Computed values

Within r2SCAN, TlPm(SO4)2 (C2/m) is found to have a mean electron mass of 0.89 electron masses.
CrSnF4 (I41md) was studied in r2SCAN+U, where its mean electron mass equals 3.10 electron masses.
Within r2SCAN+U, monoclinic Tl2CuUBr8 (P2/m) is found to have a mean electron mass of 2.20 electron masses.
Within r2SCAN, monoclinic Rb3Ac2PuO6 (C2/m) is found to have a mean electron mass of 0.46 electron masses.